Simulation summary

Within one-shot HSE06 on r2SCAN+rVV10 orbitals and geometries, a freestanding HfO₂ membrane with (112) faces and 8 cation layers, derived from the tetragonal P42/nmc polymorph (hkl in the 3.6 × 3.6 × 5.2 Å cell setting, 3 HCl/36 Å² adsorbed on each face) (remark: not checked against measurements; it may have no barrier to the lower form; sensitive to the arrangement of H; only metastable; the k-mesh can miss a band edge) is found to have an electron affinity from the bulk CBM, averaged over both surfaces of 3.48 eV.
a free-standing (011) film of 8 cation layers cut from polar orthorhombic (Pca21) Hf0.5Zr0.5O2 (polar axis c, Hf and Zr in alternate planes, at -1.5% biaxial strain, with 1 × (OH⁻ added on the positive face and H⁺ added on the negative face) per 36 Å² cell) was studied in HSE06 on r2SCAN+rVV10 geometries (remark: not checked against measurements; sensitive to the arrangement of H; the k-mesh can miss a band edge), where its electron affinity χ of the positively poled surface, referenced to the bulk conduction band minimum equals 2.33 eV and its electron affinity of the P− face measured from the bulk EC equals 1.24 eV.